At the PBEsol ΔSCF on r2SCAN+rVV10 geometries level, an O atom (in AlCl3HHfO2; bonded to H and Al; accepting an H bond from O) of the adsorbed product of the step Al-O-H* + HfCl4 → Al-O-HfCl3* + HCl (earlier: AlMe3 monomer binds at O-H and loses Me as CH4, then H2O replaces the grafted group's Me with OH, releasing CH4 (twice)) on α-cristobalite SiO2(101) with 4.9 single silanols per nm² (coverage 0.61 per nm²) (remark: its lab check passed, but had no case like this; the product may have lower forms) shows a core-level O 1s binding energy (from the vacuum level of the adsorbate-free surface, calibrated to one measured line) of 537.86 eV and a core-level O 1s binding-energy shift (relative to the substrate's own line) of -0.09 eV.